First-principles data

The reaction CH3Cl(g) → CH3* + Cl* (dissociative adsorption) at two neighbouring atoms of a step's edge (bare C and bare C) on 4H-polytype SiC, (0001) surface with bilayer steps, remaining dangling bonds terminated by H (periodic surface cell, 2.62 nm²) was studied in r2SCAN+rVV10, where its C-C distance at the transition state (a bond that the reaction forms) equals 3.32 Å, its Cl-C distance at the transition state (a bond that the reaction forms) equals 1.84 Å, its C-Cl distance at the transition state (a bond that the reaction breaks) equals 2.26 Å and its lower bound on the transition state's imaginary frequency equals 512 cm-1.